Calculated properties

Cd2Zn2S3Se (Cmm2, No. 35) ([010] axis strained by +3.6%, remaining dimensions unchanged) was studied in DFT-LDA, where its theoretical electronic band gap equals 0.85 eV.
Within r2SCAN meta-GGA, MgCdPbZnSe4 (I-4, No. 82) ([110] axis strained by +2%, remaining dimensions unchanged) is found to have a theoretical electronic band gap of 1.60 eV.